- Ba7Sr5Mo4N16 (P21): hybrid DFT (HSE06) calculated Eg 3.1 eV
- I3Cl (Cmc21): hybrid DFT (HSE06) calculated Eg 2.0 eV
- CsSO3Cl (P21/c): hybrid DFT (HSE06) calculated Eg 6.2 eV
- Rb₃AgS₂ (Ibam, #72): hybrid DFT (HSE06) calculated Eg 2.9 eV
- Li6CdF12 (R-3): DFT (r2SCAN) calculated Eg 0.0 eV
- KWO₂F₃ (Imma, #74): hybrid DFT (HSE06) calculated Eg 5.8 eV
- vaterite CaCO3 (C2/c): hybrid DFT (HSE06) calculated Eg 7.1 eV
- Zn3Mn3(AsO4)4 (P21/c): hybrid DFT (HSE06) calculated Eg 3.2 eV
- LaHfSbO₆ (P312, #149): hybrid DFT (HSE06) calculated Eg 5.2 eV
- La3BeSbS7 (P63): hybrid DFT (HSE06) calculated Eg 2.1 eV
- CoAu₂F₈ (P2₁/c, #14): r2SCAN+U calculated Eg 1.9 eV
- Li₂RhOsO₆ (R3, #146): hybrid DFT (HSE06) calculated Eg 0.0 eV
- YCu₂ScO₄ (P3̄m1, #164): hybrid DFT (HSE06) calculated Eg 3.7 eV
- Rb3SrZn2F9 (P-3m1): hybrid DFT (HSE06) calculated Eg 7.1 eV
- TlPb₄Sb₃O₁₃ (R3m, #160): hybrid DFT (HSE06) calculated Eg 2.3 eV
- AuNbS3 (Cmcm): hybrid DFT (HSE06) calculated Eg 0.2 eV
- CeCuF₅ (C2/c, #15): hybrid DFT (HSE06) calculated Eg 1.0 eV
- CaMgPd₂Si₂ (P3̄m1, #164): hybrid DFT (HSE06) calculated Eg 0.0 eV
- CaV₂O₆ (C222, #21): DFT (r2SCAN) calculated Eg 2.9 eV
- Cm2(CN2)3 (C2/m): hybrid DFT (HSE06) calculated Eg 3.7 eV
- C₁₄H₁₃ClO₄ (P1̄, #2): hybrid DFT (HSE06) calculated Eg 3.8 eV
- Ce₂CuMnS₅ (Cmc2₁, #36): hybrid DFT (HSE06) calculated Eg 0.0 eV
- C₄H₁₇B₁₁ (P2₁/m, #11): r2SCAN+rVV10 calculated Eg 3.6 eV
- Na₃Pu₂Cl₈ (C2/m, #12): hybrid DFT (HSE06) calculated Eg 0.5 eV
- CaV₂(PO₄)₃ (C2, #5): hybrid DFT (HSE06) calculated Eg 1.7 eV
- CsPHS₃ (Cm, #8): hybrid DFT (HSE06) calculated Eg 2.9 eV
- FeCo2CuN (P4/mmm): hybrid DFT (HSE06) calculated Eg 0.0 eV
- YBO₂Te (Cmc2₁, #36): GW (G0W0@r2SCAN) calculated Eg 3.0 eV
- Rb₃NaPb₄ (Cmcm, #63): hybrid DFT (HSE06) calculated Eg 0.5 eV
- Ga2SnCl8 (C2/m): r2SCAN+rVV10 calculated Eg 3.7 eV
- NaHgF3 (P213): hybrid DFT (HSE06) calculated Eg 3.2 eV
- AcPO (Cmcm): hybrid DFT (HSE06) calculated Eg 0.0 eV